DFT results

Calculations on Na2Pd2N (space group P4/mmm) with r2SCAN meta-GGA yield a shear modulus of 25 GPa and a Young's modulus of 67 GPa.

Calculations on Ba9Pd6O2 (space group R-3) with r2SCAN meta-GGA yield a shear modulus of 12 GPa and a Young's modulus of 31 GPa.

With r2SCAN meta-GGA, we obtain for CsNa2SrPd6B2 (space group P6/mmm) a shear modulus of 26 GPa and a Young's modulus of 69 GPa.

Calculations on NiPd3AuCdAl3 (space group Amm2) with r2SCAN meta-GGA yield a shear modulus of 44 GPa and a Young's modulus of 120 GPa.

Calculations on Li4Ho3ScTe8 (space group R-3m) with r2SCAN+rVV10 yield a shear modulus of 24 GPa and a Young's modulus of 59 GPa.

Calculations on MoGeSi (space group P4/nmm) with r2SCAN meta-GGA yield a shear modulus of 171 GPa and a Young's modulus of 396 GPa.

Calculations on La3Ge2Si (space group Cmcm) with r2SCAN meta-GGA yield a shear modulus of 39 GPa and a Young's modulus of 97 GPa.

With r2SCAN meta-GGA, we obtain for RbMgP (space group P4/nmm) a shear modulus of 20 GPa and a Young's modulus of 48 GPa.

Calculations on K2Ca5S2 (space group P-3m1) with r2SCAN+rVV10 yield a shear modulus of 7 GPa and a Young's modulus of 18 GPa.

With r2SCAN+U, we obtain for Ca7BeMn8Te8O48 (space group P3) a shear modulus of 56 GPa and a Young's modulus of 143 GPa.

Calculations on NiCuAl3 (space group P-3m1) with r2SCAN meta-GGA yield a shear modulus of 95 GPa and a Young's modulus of 230 GPa.

Calculations on Zn19Hf11Zr8TaN40 (space group Cm) with r2SCAN meta-GGA yield a shear modulus of 87 GPa and a Young's modulus of 226 GPa.

With r2SCAN meta-GGA, we obtain for SrCa3Hf4O12 (space group Pm) a shear modulus of 99 GPa and a Young's modulus of 249 GPa.

With r2SCAN meta-GGA, we obtain for Ti5AlSn3 (space group P6_3/mcm) a shear modulus of 75 GPa and a Young's modulus of 185 GPa.

With r2SCAN meta-GGA, we obtain for Ca9Re10O40 (space group I-4) a shear modulus of 30 GPa and a Young's modulus of 78 GPa.

With r2SCAN meta-GGA, we obtain for Sc4RhSn4 (space group C2/m) a shear modulus of 34 GPa and a Young's modulus of 91 GPa.